* wet-etch step in which aqueous HF<sub>2</sub>⁻ and NH<sub>4</sub>⁺ together break the Si-Ge bond of the SiGe model SiH(OH)<sub>2</sub>-GeH<sub>3</sub>, 3 additional explicit water molecules, 1 M preassociated etchant, associative pathway: ωB97M-V/SMD//B3LYP-D4 (remark: this method missed its lab check; the change with temperature is unreliable; ωB97M-V's barriers for Ge and SiGe are far above those from measured etch rates) Δ‡G at 80 °C (greatest increase from the reactants or any preceding local minimum) 63.8 kJ mol⁻¹, log10 of the reaction rate per bond in 1/s from the Eyring equation at 80 °C with the preassociated etchant complex at 1 M 3.4
* otherwise clean GaAs(110) surface, reaction H* + H* → H2(g) (recombinative desorption) at two bonded surface atoms (Ga-H and Bi-H), 1.35 nm² simulation cell: ωB97M-V//r2SCAN+rVV10 (remark: r2SCAN+rVV10 missed its lab check on barriers) E<sub>a</sub> 0.95 eV, E<sub>a</sub>,rev (from adsorbed products) 1.45 eV
* gas-phase protolysis Ir(acac)(cod) + (CH3)3CNH2 → Ir((CH3)3CNH)(cod) + Hacac, Hacac: acetylacetone (enol), acac: acetylacetonate, cod: 1,5-cyclooctadiene: collision-limit rate theory on PW6B95-D3(BJ)//ωB97X-D3(BJ) (remark: the same calculation in ωB97M-V missed its lab check on rates; no saddle was found, and the real rate may be far lower) upper-bound log₁₀[k<sub>∞</sub>(100 °C)/(cm³ molec⁻¹ s⁻¹)] -29.2, upper-bound log₁₀[k<sub>∞</sub>(200 °C)/(cm³ molec⁻¹ s⁻¹)] -24.9, upper-bound log₁₀[k<sub>∞</sub>(300 °C)/(cm³ molec⁻¹ s⁻¹)] -22.1, upper-bound log₁₀[k<sub>∞</sub>(400 °C)/(cm³ molec⁻¹ s⁻¹)] -20.1
* free-standing 2H-MoSe<sub>2</sub> ML with Hf at one Mo site and an H atom adsorbed beside it: rev-vdW-DF2 (remark: the same atoms are lower as another defect; not checked against measurements) formation energy when neutral (from hcp Hf, H2 gas and bcc Mo) 0.07 eV
* Cl/RuAl(110) (single adatom, bare surface): rev-vdW-DF2 (remark: the same calculation in r2SCAN+rVV10 missed its lab check on barriers) adatom migration barrier for hopping in the most favorable direction 0.216 eV
* Ga<sub>7</sub>AlAs<sub>8</sub> (F-43m), Cd<sub>Ga</sub>, ordered alloy, 24g, As×4 at 2.46 Å on average: HSE nearest-neighbor Cd-As distance (charge state -1) 2.57 Å, magnitude of the Cd displacement from its lattice site for defect charge -1 0.03 Å
* (CH3)2NNH2(ads) → CH3N(CH2)NH2(ads) + H(ads) on Mo(110) at an I precoverage of 5.3 nm⁻², cell cross-section 1.12 nm^2: harmonic transition-state theory on RPBE//rev-vdW-DF2 (remark: the barrier may be too high, as the path starts above the reactants' lowest state; may be too fast, as any rise to the separated fragments isn't counted; the reactant is unbound in this method, so this means little) lg(k<sub>fwd</sub>/s⁻¹) at 200 °C -1.5, lg(k<sub>fwd</sub>/s⁻¹) at 300 °C 0.8, lg(k<sub>fwd</sub>/s⁻¹) at 400 °C 2.5
* SiO<sub>2</sub> on the (110) surface of Si<sub>0.75</sub>Ge<sub>0.25</sub> constrained in plane to the silicon lattice, Si atom (bonded to 3 O at 1.62 to 1.64 Å and 1 Si at 2.41 Å; 1.3 Å from the defect's centre; 2.6 Å into the amorphous SiO2 from the interface) at an O vacancy (charge 0; 3.4 Å into the amorphous SiO2 from the interface) in a stack: PBEsol ΔSCF on HSE06 geometries (remark: atoms' shifts narrowly missed their lab check; one small model of the interface; the frozen core made Si's shifts 12% too large in test molecules) XPS binding-energy shift of Si 2p from the same atom's defect-free value -0.50 eV, Si 2p ΔBE, initial-state part (with defect minus without, same atom) -0.10 eV, ΔE<sub>B</sub>^final(Si 2p), screening term only, vs. the same atom without the defect -0.40 eV
* amorphous mixed oxide of indium, gallium and zinc in the atomic proportions 2:3:1, O atom (bonded to 2 In, 1 Ga and 1 Zn; 3.13 Å from the defect) at interstitial H (charge +1; as a hydroxyl; nearest metals Ga at 2.4 Å, Ga at 2.5 Å, Ga at 3.2 Å, Ga at 3.2 Å and In at 3.5 Å): HSE06 on r2SCAN geometries (remark: such values missed their lab check; a learned potential made the glass; includes a lasting rearrangement of the glass) ¹⁷O quadrupole coupling constant (C_Q) -3.25 MHz
* SnS-type PbGeSSe monolayer with Ge and S on top and Pb and Se on the bottom, without the polar distortion, lattice held at that of the polar form: r²SCAN (remark: not checked against measurements) E<sub>tot</sub> w.r.t. the polar form 534.85 meV per 4-atom cell
* HZO (Pc), Ag<sub>Hf</sub>, total spin moment of 0 μB in the -1 charge state and 1 μB in the -2 charge state: HISS (remark: the host also self-traps holes; such values missed their lab check) free-to-bound emission linewidth at 0 K (hole capture in charge state -2) 0.55 eV
* wurtzite aluminum nitride (P6<sub>3</sub>mc), nearest-neighbor Ca<sub>Al</sub>–Ti<sub>Al</sub> pair, charge -1, spin 1/2, about Cs symmetry, nucleus: N with 2 Al at 1.84 Å, 1 Ti at 1.90 Å and 1 Ca at 2.26 Å, 1.9 Å from the atom with the most spin: HSE nitrogen-14 hyperfine interaction tensor eigenvalue closest to zero -2.90 MHz, ¹⁴N HFC principal value A<sub>ii</sub> (second largest in magnitude) -3.36 MHz, largest-magnitude principal component of the nitrogen-14 hyperfine interaction -5.25 MHz, core-polarization contribution to the ¹⁴N isotropic hyperfine coupling constant 0.94 MHz
* a-In-Ga-O (cation ratio In:Ga = 1:1), O atom (bonded to 2 In and 1 Ga; 3.72 Å from the defect) at an O vacancy holding one H (charge -1; as H on metal; the missing O was bonded to 3 In and 1 Ga; nearest metals In at 1.6 Å, Ga at 1.7 Å, In at 2.4 Å, In at 2.4 Å and Ga at 3.6 Å): r²SCAN (remark: such values missed their lab check; a learned potential made the glass; metals trap two of the electrons, and in HSE06 such forms are almost never as stable as charge +1) ¹⁷O quadrupole coupling constant (C_Q) 4.54 MHz, quadrupole asymmetry parameter η 0.28
* gaseous Si(OEt), name: ethoxosilicon: binary-encounter-Bethe (BEB) theory on G0W0 levels//ωB97X-D3(BJ) (remark: this method missed its lab check) peak electron-impact total ionization cross section (TICS) 11.2 Å²
* ferroelectric Pca2_1 Hf<sub>0.5</sub>Zr<sub>0.5</sub>O<sub>2</sub>(001) film sandwiched between O-terminated IrO<sub>2</sub>(100) electrodes under short-circuit conditions, 8 cation planes thick, ordered alloy, rutile IrO2 strained to fit the film, abrupt single-domain model, polarization counted from cubic fluorite, with 1/2 O removed for each outermost cation at its top interface, at the bottom electrode: r2SCAN+rVV10 (remark: this method missed its lab check; an electrode reconstructed; includes any change in the interface's bonding) change in electron Schottky barrier height on polarization reversal (P away from minus toward the electrode) 2.20 eV, eff. screening length 0.277 Å
* beta-Si3N4 (P63/m), interstitial Fe, in its lowest form at each charge: HSE (remark: the supercell may bias an open shell's anisotropy; not checked against measurements) algebraically smallest eigenvalue of P<sub>ij</sub>, the elastic dipole tensor, in the +2 charge state with E<sub>F</sub> at the valence-band edge (positive if the crystal expands) 1.2 eV, intermediate principal value of the elastic dipole tensor (positive = expansive) for charge state +2, Fermi level at the VBM 3.8 eV, highest principal component of the elastic dipole tensor, P<sub>max</sub> (charge state +2, Fermi level at the valence band maximum, positive for expansion of the host) 5.1 eV
* a bilayer of HfSSe (Se-Hf-S from the bottom) on HfS2 sliding from AbC AcB to AbC BaC stacking, sites lettered from the bottom, anions in capitals, strained to a common lattice: optB86b-vdW (remark: not checked against measurements; sensitive to the choice of valence shells) interlayer binding energy density in AbC AcB stacking 21.05 meV/Å^2, activation energy for interlayer sliding from AbC AcB stacking 13.64 meV per unit cell, ΔE<sub>b</sub>/A for sliding out of AbC AcB stacking 1.189 meV/Å^2, activation energy for interlayer sliding from AbC BaC stacking 10.51 meV per unit cell, ideal interlayer shear strength for sliding from AbC AcB stacking 272 MPa
* corundum (alumina), nearest-neighbor Ga<sub>Al</sub>–V<sub>O</sub> pair, net spin moment: 0 μB for charge +2, 1 μB for charge +1, metastable defect configuration for charge +1: HSE (remark: one charge is never the lowest (negative U); such values missed their lab check) lattice relaxation energy in charge state +2, starting from the relaxed structure of charge state +1 1.51 eV, dimensionless Huang–Rhys coupling constant S for the defect relaxing in charge state +2 from its charge +1 geometry 26, effective phonon energy at charge +2, +2/+1 configuration coordinate 50 meV, lattice relaxation energy in charge state +1, starting from the relaxed structure of charge state +2 1.52 eV, dimensionless Huang–Rhys coupling constant S for the defect relaxing in charge state +1 from its charge +2 geometry 26, effective phonon energy at charge +1, +2/+1 configuration coordinate 50 meV
* wurtzite GaN (P63mc), B on Ga's site next to Be on Ga's site, charge 0, spin 1/2, about Cs symmetry, nucleus: N with 1 B at 1.67 Å and 3 Ga at 1.98 to 2.00 Å, 2.51 Å from the atom with the most spin: r2SCAN on HSE06 geometries e²Qq/h (¹⁴N) 1.07 MHz, site spin magnetisation (Voronoi-cell integration) 0.093 electrons
* amorphous mixed oxide of indium, gallium and zinc in the atomic proportions 1:3:2, O atom (bonded to 1 In and 2 Ga; 3.65 Å from the defect) at an O vacancy with one H 3.6 Å away (charge -1; as H on metal; the missing O was bonded to 1 Ga and 3 Zn; the metals nearest to the vacant site are Zn at 1.2 Å, Ga at 1.6 Å, Zn at 2.4 Å, Ga at 3.0 Å and Ga at 3.5 Å): HSE06 on r2SCAN geometries (remark: such values missed their lab check; a learned potential made the glass; metals trap two of the electrons, and in HSE06 such forms are almost never as stable as charge +1) ¹⁷O quadrupole coupling constant (C_Q) 5.87 MHz
* titanium aluminide (P4/mmm), O atoms dispersed at random in the lattice interstices, N<sub>defects</sub>/N<sub>sites</sub> = 5.9/100, static ions, directional average: r2SCAN + Kubo-Greenwood on PBEsol geometries (remark: not checked against measurements) ρ<sub>res</sub> 65.7 micro-ohm cm, residual electrical resistivity normalized by defect concentration 11 μΩ cm per % of sites
* CH<sub>3</sub>C(CH<sub>3</sub>)CH<sub>3</sub> adsorbed on the Si-terminated (112) surface of tetragonal WSi<sub>2</sub> precovered with Si at 14.5 nm⁻², periodic surface cell of 1.24 square nanometres: rev-vdW-DF2 (remark: the surface itself rearranges; the layer rearranges into a lower form than its reference; an adsorbed state may be short-lived; the search may have missed a lower arrangement of the layer) total net Bader charge summed over the adsorbate atoms -0.59 e, work function change upon adsorption, ΔΦ -0.45 eV, largest harmonic frequency of the adsorbed species 2991 cm⁻¹
* the second transition state in the aqueous cleavage of the Si-N bond of SiF3-NHSiH3 (a cluster model of silicon nitride) by H3PO4, 6 further explicit waters, etchant at 1 mol/L, associative path; at this point: H transfer: B3LYP-D4/C-PCM internuclear distance of the scissile Si–N bond to the leaving group 1.791 Å, imaginary frequency (absolute value) 965 cm⁻¹
* oxygen vacancy in amorphous In–Zn–O (In:Zn = 1:2), Δμ = 0 relative to ½O<sub>2</sub>, E<sub>F</sub> = CBM, sample 5 with 156 atoms: HSE06 (relaxed in HSE06) (remark: a learned potential made the glass; not checked against measurements) formation energy at the most stable site in charge state +2 1.58 eV